DFT results

Sn3Co4Mn4Ti4Ge (P-43m) was studied in DFT-r2SCAN (remark: doubtful: the gap is so narrow that the bands may be inverted), where its electron band mass equals 2.18 m0. Within DFT-PBEsol, a neutral As vacancy in Pt5TlAs (P4/mmm) (28-atom cell) is found to have a mean density of states in a window of roughly ±0.4 eV centred on EF of 0.614 states/eV per atom. Within SevenNet-0 (machine-learned potential), a neutral vacant Te site (Vac_Te) in 1T-chromium ditelluride (chromium-rich, 27 atoms/cell) (remark: doubtful: it includes the strain energy of another functional's geometry) is found to have a formation energy of 0.91 eV. PdAu (Pmma) was studied in PBEsol+DMFT, where its largest screened d-shell local moment in the paramagnetic phase equals 0.023 μ_B and its instantaneous d-shell moment (maximum over sites) equals 0.630 μ_B. Within DSH, Rb substituting for Sr in SrCa3O4 (Pm-3m) (1 in 8) is found to have a total spin magnetic moment of the cell of 1 μ_B and a largest local spin magnetic moment μ_spin of 0.156 μ_B. Within r2SCAN+D3(BJ), Hf5S8Se2 (C2/m) is found to have a cell length a of 22.50 Å, a b lattice parameter of 3.655 Å, a cell parameter along the c axis of 8.661 Å, a crystal density of 6.293 g cm⁻³, an average nearest-neighbor distance of 2.549 Å and a conventional unit cell angle β of 104.4 degrees. Pb substituting for Ag (10-fold site) in CaAg6Ga4 (P-6m2) (1 in 18) was studied in PET-OMAD-S (machine-learned potential), where its substitutional energy equals 0.55 eV. Within DFT-PBEsol, Sb substituting for Sn (next to 4 Si) in Si2GeSn (P1) (1 in 8) is found to have a substitutional energy of 0.24 eV. A (001) slab of CoPd2 intermetallic (Immm) (thickness t = 12.1 Å) was studied in PBEsol+SOC, where its work function Φ equals 4.73 eV. Sr2PtNiO6 (strontium platinum nickel oxide) (R-3) was studied in DFT-PBEsol, where its single-crystal elastic constant C44 equals 55.15 GPa, its νH equals 0.360, its speed of sound (longitudinal, polycrystalline) equals 5.571 km s⁻¹, its polycrystalline transverse sound velocity equals 2.606 km s⁻¹ and its θD from elastic constants equals 386.4 K. The (001) surface of Ba2P (Fd-3m) (9.8 Å film) was studied in DFT-PBEsol, where its calculated bandgap energy equals 0.00 eV. Pb incorporated on the In sublattice (Pb_In) in Y4Zn3In intermetallic (R-3m) (1-in-4 replacement) was studied in DFT-r2SCAN, where its mean density of states in a window of roughly ±0.4 eV centred on EF equals 0.667 states/eV per atom. Ta incorporated on the Ca sublattice (Ta_Ca) in triclinic CaGe2O5 (1-in-4 replacement) was studied in PBEsol0, where its calculated largest Eg near the Fermi energy equals 2.296 eV, its calculated energy of the lowest unoccupied state relative to the highest occupied state equals 1.700 eV, its total spin magnetic moment of the cell equals 1 μ_B and its largest local spin magnetic moment μ_spin equals 0.142 μ_B. Within rVV10, Pb incorporated on the Sn sublattice (Pb_Sn) in SnSb2Te4 (R-3m) (1-in-4 replacement) is found to have a substitutional energy of -0.12 eV. Within DFT-r2SCAN, MnPt3Ni8 (P2/m) is found to have a mean density of states in a window of roughly ±0.4 eV centred on EF of 0.964 states/eV per atom, a spin polarization ratio near the Fermi energy of -60.65 % and a largest local spin magnetic moment μ_spin of 3.814 μ_B. Within DFT-PBEsol, Se incorporated on the O sublattice (Se_O) (site 7 of 8) in SrTa2V2O11 (strontium tantalum vanadium oxide) (Cm) (1-in-22 replacement) is found to have a calculated largest Eg near the Fermi energy of 1.810 eV and a calculated energy of the lowest unoccupied state relative to the highest occupied state of 1.810 eV. Se substituting for Te (6-fold site) in BaAgBiTe3 (P21/m) (8.33% Se) was studied in GW (G0W0 from PBEsol), where its calculated largest Eg near the Fermi energy equals 1.327 eV and its calculated energy of the lowest unoccupied state relative to the highest occupied state equals 1.327 eV. Mg2AuAg (Fm-3m) was studied in DFT-PBEsol, where its mean density of states in a window of roughly ±0.2 eV centred on EF equals 0.270 states/eV per atom and its average electron speed at the Fermi level equals 12.63 10⁵ m/s. A neutral Ir-on-La antisite (Ir_La) in La3IrNi2Sn3 intermetallic (P31m) (27-site supercell, all Δμ = 0 relative to the elemental phases) was studied in vdW-DF2 (remark: doubtful: it includes the strain energy of another functional's geometry), where its formation energy equals 2.33 eV. Ti incorporated on the Ta sublattice (Ti_Ta) in TaPt2Ni intermetallic (Pmmn) (1-in-8 replacement) was studied in r2SCAN+SOC, where its mean density of states in a window of roughly ±0.4 eV centred on EF equals 0.554 states/eV per atom. A (001) slab of MoRu6 intermetallic (C2/m) (thickness t = 11.9 Å) was studied in r2SCAN+SOC, where its mean density of states in a window of roughly ±0.2 eV centred on EF equals 1.116 states/eV per atom. A film, in (10-10) orientation, of TiTaAl intermetallic (thickness of about 8 Å, with substitution of the outermost Al by Ga) was studied in DFT-HSE06, where its mean density of states in a window of roughly ±0.2 eV centred on EF equals 0.587 states/eV per atom. The (010) surface of Cs3IrF6 (C2/m) (9.6 Å film) was studied in r2SCAN+rVV10+SOC (remark: doubtful: it includes the strain energy of another functional's geometry), where its surface formation energy equals 0.41 J/m^2. Within DFT-r2SCAN, a neutral Al-on-Mo antisite in MoAl2 (Cmcm) (36-atom cell) is found to have a mean radial displacement of the defect's first coordination shell (positive outward) of 0.021 Å and a largest host-atom relaxation distance of 0.085 Å.